Computed values

| Formula | Symmetry | Method | Result |
|---|---|---|---|
| Y31MoAg32 | Im-3m | r2SCAN | bulk elastic modulus 73 GPa |
| RbLaW2O8(110) surface | C2/m | HSE06, with the vacuum from r2SCAN+rVV10 | ionization energy (HSE06) 7.01 eV; hybrid-functional (HSE06) electron affinity at the most stable facet 1.78 eV |
| CsSnI3 | Pnma | r2SCAN | formation energy from the elements -1.1 eV per atom |
| AgGa15Ge4Sb8Te4(010) surface | Cm | r2SCAN+rVV10 | surface energy per unit area 0.7 J m-2 |